DFT results

LDA + Kubo-Greenwood on PBEsol geometries predicts that randomly placed Ta atoms on Al sites in Cu-Al compound CuAl2 (space group I4/mcm) (c = 11.9/100 per lattice site, or 18% relative to Al sites only, static ions, directional average) has a ρ_res of 116 μΩ cm and a ρ_res/c (c = defect concentration) of 9.7 μΩ cm per % of sites.

r²SCAN + Kubo-Greenwood on PBEsol geometries gives randomly placed V vacancies in V3Si (vanadium silicide) (space group Pm-3n) (6.2 defects per 100 total sites or 8% of V sites, initial moments parallel, no phonons, isotropic average, spin-up and spin-down conductivities summed) (remark: spin mixing could raise it; some moments ended antiparallel, which may not be the lowest order; this functional tends to overestimate metals' moments) a ρ_res of 116 μΩ cm and a ρ_res/c (c = defect concentration) of 19 μΩ cm per % of sites.

r²SCAN + Kubo-Greenwood on PBEsol geometries predicts that randomly placed Cl atoms on Si sites in TiSi2 (space group Fddd) (2.9 per 100 lattice sites, or 4% of the Si sites, atoms at rest, averaged over directions) has a ρ_res of 43.7 μΩ cm and a ρ_res/c (c = defect concentration) of 15 μΩ cm per % of sites.

r²SCAN + Kubo-Greenwood on PBEsol geometries gives randomly placed Pt atoms on Ni sites in Ni-Al compound NiAl (space group Pm-3m) (c = 6.1/100 per lattice site, or 12% relative to Ni sites only, static ions, directional average) (remark: spin-orbit coupling, which is left out, would probably raise it) a ρ_res of 5.4 μΩ cm and a ρ_res/c (c = defect concentration) of 0.88 μΩ cm per % of sites.